Computed values

* AlScTa2O8 (space group P2): GGA-PBEsol formation energy -3.14 eV per atom
* NdO6PbTaZn (space group F-43m), pressurized to 20 GPa: GGA-PBE largest spin moment on one atom 2.971 μB